Computed values

MS-PBEl run on Zn3Pt2La (space group P6/mmm) finished: N(E) within ~0.2 eV of E_F = 0.423 states/eV per atom
r²SCAN run on HgAg2SiS2Se2 (space group Fmm2) finished: electron effective mass = 0.13 m_e
r²SCAN run on Si2CSn (space group Fmm2), +1.2% biaxial strain parallel to (001) finished: mean atomic volume = 19.0 Å³ per atom
GGA-PBEsol run on Sn2Ge4Se2Te3S (space group Cm) finished: formation energy = -0.22 eV atom⁻¹